At the SCAN+rVV10 level, a monoclinic AsPRh(010) slab [P2$_{1}$/c] (11.8-Å-thick slab) (remark: doubtful: the gap is so narrow that the bands may be crossed or inverted) shows a calculated direct band gap of 0.195 eV.

According to r²SCAN+D3(BJ), a sheet of AlSCl [P3m1] (3 layers) has a calculated direct band gap of 1.449 eV.

At the HISS level, rhombohedral PbSSeSn [R$\bar{3}$m] shows a calculated direct band gap of 0.359 eV.

According to HSE, Ba3WO6 [C2/m] has a calculated direct band gap of 4.477 eV.